1. amorphous SiO2 with 4.1 OH per nm², C atom (in C4H12N2Zr; bonded to 3 H and N; one of 4 alike) of the adsorbed product of the step O-H* + O-Zr(NMe2)3* → (O)2Zr(NMe2)2* + HNMe2 (earlier: Zr(NMe2)4 binds at O-H and loses NMe2 as HNMe2), coverage 0.69 per nm²: r2SCAN ΔSCF on r2SCAN+rVV10 geometries (remark: its lab check passed, but had no case like this; one small patch, and a learned potential made the glass; the surface is metastable, as it has a lower form; the product may have lower forms) binding energy Eb of the carbon 1s level with respect to the vacuum level of the surface without adsorbates (calibrated to one measured line) 291.17 eV
2. bare Si(100), with buckled dimers (p(2×2)), C atom (in C5H7O; bonded to 2 C, and to Si of the surface) of reacted acetylacetone (enol) (split into C5H7O (on Si) and OH (on Si)), coverage 0.85 per nm²: r2SCAN ΔSCF on r2SCAN+rVV10 geometries (remark: other products may be lower; less sure, as electrons probably drifted into a level that the hole pulls down) binding energy Eb of the carbon 1s level with respect to the vacuum level of the surface without adsorbates (calibrated to one measured line) 289.13 eV
3. pristine molybdenum (110) substrate, C atom (in C2H6Al; bonded to 3 H and Al) of reacted AlMe2Cl (split into C2H6Al (on Mo) and Cl (on Mo)), coverage 0.89 per nm²: RPBE ΔSCF on r2SCAN+rVV10 geometries (remark: its lab check passed, but had no case like this; other products may be lower) C 1s core-electron binding energy (CEBE) from EF on a scale anchored to one measured line 283.35 eV
4. bare Ir(111), C atom (bonded to 2 H and 2 C; C-C 1.51 to 1.52 Å) of intact adsorbed BuSH, coverage 0.98 per nm²: r2SCAN ΔSCF on r2SCAN+rVV10 geometries (remark: its lab check passed, but had no case like this) C 1s core-electron binding energy (CEBE) from EF on a scale anchored to one measured line 284.30 eV
5. Ru(0001), with a quarter layer of O in hcp hollows (2×2), C atom (bonded to 2 H, C and S) of intact adsorbed EtSH, coverage 0.99 per nm²: r2SCAN ΔSCF on r2SCAN+rVV10 geometries (remark: its lab check passed, but had no case like this) C 1s core-electron binding energy (CEBE) from EF on a scale anchored to one measured line 284.90 eV
6. CoSi2(111) (bare, Si-Co-Si termination), C atom (bonded to 3 H and N; one of 4 alike) of intact adsorbed Hf(NEtMe)4, coverage 0.91 per nm²: RPBE ΔSCF on r2SCAN+rVV10 geometries (remark: its lab check passed, but had no case like this) C 1s core-electron binding energy (CEBE) from EF on a scale anchored to one measured line 285.39 eV
7. gaseous tetrakis(ethylmethylamido)zirconium (Zr(NEtMe)4), C atom (bonded to 3 H and C; one of 4 alike), isolated molecule: HSE06 ΔSCF on r2SCAN+rVV10 geometries (remark: its lab check passed, but lacked some of these elements) C 1s BE (vs. E_vac, one-point calibration to experiment) 290.09 eV, C 1s binding energy shift relative to C bonded to 4 H in gas-phase CH4 -0.75 eV
8. pristine monoclinic HfO2(-111), C atom (bonded to H, N and C; one of 2 alike) of intact adsorbed pyridine, coverage 0.76 per nm²: r2SCAN ΔSCF on r2SCAN+rVV10 geometries (remark: its lab check passed, but had no case like this) binding energy Eb of the carbon 1s level with respect to the vacuum level of the surface without adsorbates (calibrated to one measured line) 291.43 eV
9. (0001)-oriented β-Si3N4 with surface concentrations of 6.0 × 10¹⁴ NH2/cm² and 6.0 × 10¹⁴ NH/cm², C atom (in C4H12NSi; bonded to N and 3 C) of the adsorbed product of the step N-H* + SiH2(NHtBu)2 → N-SiH2(NHtBu)* + tBuNH2, coverage 0.67 per nm²: r2SCAN ΔSCF on r2SCAN+rVV10 geometries (remark: its lab check passed, but had no case like this; the product may have lower forms) binding energy Eb of the carbon 1s level with respect to the vacuum level of the surface without adsorbates (calibrated to one measured line) 290.51 eV
10. hydroxylated α-Al2O3 (0001) facet with bridge-bonded OH at a surface concentration of 15.3/nm², C atom (bonded to 3 H and In; one of 3 alike) of intact adsorbed InMe3, coverage 0.73 per nm²: PBEsol ΔSCF on r2SCAN+rVV10 geometries (remark: its lab check passed, but had no case like this) binding energy Eb of the carbon 1s level with respect to the vacuum level of the surface without adsorbates (calibrated to one measured line) 288.04 eV
11. clean RuAl(110), C atom (bonded to 3 H and N; C-N 1.47 Å; one of 6 alike) of intact adsorbed Ti(NMe2)4, coverage 1.00 per nm²: PBEsol ΔSCF on r2SCAN+rVV10 geometries (remark: its lab check passed, but had no case like this) C 1s core-electron binding energy (CEBE) from EF on a scale anchored to one measured line 285.36 eV
12. pristine rhodium (111) substrate, C atom (bonded to 3 H and N; one of 6 alike) of intact adsorbed SiH(NMe2)3, coverage 1.01 per nm²: RPBE ΔSCF on r2SCAN+rVV10 geometries (remark: its lab check passed, but had no case like this; partly dissociated, with a bond stretched by over 18%; at best metastable, as a reacted form is lower) C 1s core-electron binding energy (CEBE) from EF on a scale anchored to one measured line 284.90 eV